Q: What does r2SCAN give for Sc2SnS4 (Cmcm)?
A: The mean electron mass is 0.68 electron masses.

Task: estimate the r2SCAN result for rhombohedral Ca3Nb4O12F2 (R-3m, no. 166).
Answer: mean electron mass 0.85 electron masses

Q: What does r²SCAN+U+rVV10 give for rhombohedral Cs3Rb3VBr8 (R-3m, no. 166)?
A: The mean electron mass is 0.48 electron masses.

Q: What does r²SCAN+U+rVV10 give for monoclinic V3SeCl7 (Cm, no. 8)?
A: The mean electron mass is 11.00 electron masses.

Task: estimate the r2SCAN result for orthorhombic Sr2GaTiS5 (Cmc21, no. 36).
Answer: mean electron mass 28.00 electron masses

Q: What does r2SCAN give for orthorhombic Cs2AgF4 (Cmce, no. 64)?
A: The mean electron mass is 2.50 electron masses.

Task: estimate the r²SCAN+rVV10 result for monoclinic Rb2Y2HfS6 (C2/m, no. 12).
Answer: mean electron mass 0.71 electron masses

Q: What does r²SCAN+rVV10 give for BaCa2PuCl8 (P2/m)?
A: The mean electron mass is 0.80 electron masses.

Task: estimate the r²SCAN+rVV10 result for monoclinic C2H7N (P21/c, no. 14).
Answer: mean electron mass 2.30 electron masses

Task: estimate the r²SCAN+rVV10 result for rhombohedral CsGeAt3 (R3m, no. 160).
Answer: mean electron mass 0.22 electron masses

Task: estimate the r2SCAN result for orthorhombic CsNa3P4O12·4H2O (Imm2, no. 44).
Answer: mean electron mass 0.54 electron masses

Q: What does r²SCAN+rVV10 give for rhombohedral KLi2Np3S8 (R3m, no. 160)?
A: The mean electron mass is 3.40 electron masses.

Q: What does r2SCAN give for K2CuF4 (Cmce)?
A: The mean electron mass is 6.50 electron masses.

Task: estimate the r²SCAN+rVV10 result for trigonal Cs2AgLaI6 (P-3m1, no. 164).
Answer: mean electron mass 0.84 electron masses

Task: estimate the r²SCAN+rVV10 result for orthorhombic Cs2PbCl3F (Immm, no. 71).
Answer: mean electron mass 0.39 electron masses

Task: estimate the r²SCAN+rVV10 result for monoclinic Cs2Pu2HfSe6 (C2/m, no. 12).
Answer: mean electron mass 12.00 electron masses